Calculated properties

* cubic MoTa2Ti (space group F-43m): EAM (force field) shear modulus (Hill average) 72.00 GPa, Young's modulus (Hill average) 191.2 GPa, energy relative to the Immm structure 12.01 meV/atom, Poisson's ratio (Hill average) 0.328, longitudinal speed of sound in a polycrystal 4.782 km/s, transverse speed of sound in a polycrystal 2.422 km/s
* GeSi5 (space group P2/c), +1% biaxial strain in the (001) plane: DFT (PBEsol) theoretical smallest direct gap 0.293 eV
* Hf4Pt3Co (space group Pm): DFT (r2SCAN) volume 17.9 Å³/atom
* Co2Pt2PdNi (space group P4mm), +0.75% biaxial strain in the (001) plane: DFT (PBEsol) magnetic moment 0.92 μB/atom
* Hf3Zr3RuBi2 (space group P-62m): AM05 volume 21.5 Å³/atom
* γ-Sn2Bi2O7, -2% (110) biaxial strain: hybrid DFT (HSE06) theoretical smallest direct gap 4.173 eV, energy relative to the unstrained cell 11.03 meV/atom, mean in-plane stress, positive in tension -6.409 GPa
* trigonal Cd2PbSe2Te (space group P3m1): DFT (PBEsol) formation energy -0.42 eV/atom
* monoclinic benzene (C6H6): r2SCAN+D3(BJ) electron effective mass 1.42 m_e
* C2Si3 (space group Imma): DFT (r2SCAN) lattice constant a 3.175 Å, lattice constant b 3.229 Å, lattice constant c 24.01 Å, density 2.923 g/cm³, mean distance to the nearest neighbour 1.894 Å, shortest distance from Si to its first shell of neighbours 1.893 Å
* triclinic C22H12O4 (space group P-1): HSE06+D3(BJ) electron effective mass 2.52 m_e
* tetragonal LaOBr (space group P4/nmm): rev-vdW-DF2 electron effective mass 0.78 m_e
* tetragonal PdNb (space group P4/nmm): SCAN density of states within about 0.2 eV of the Fermi level 0.683 states/eV per atom, mean Fermi velocity 4.120 10⁵ m/s